DFT results

| formula | space group | theory | result |
|---|---|---|---|
| Cs3F7Tc | No. 127 | r2SCAN shifted to the HSE06 gap | direct absorption edge (α = 1 μm⁻¹) 5.87 eV; computed energy difference ΔE (absorption onset minus band gap) 1.39 eV; direct absorption edge (α = 10 μm⁻¹) 7.41 eV; direct absorption coefficient at 589 nm 0.00 per μm; theoretical maximum power conversion efficiency of a 0.5 μm thick solar cell from direct absorption 0.0 % |
| Nb2O4Sr | No. 57 | GW (G0W0 from r2SCAN) | computed bandgap 1.86 eV |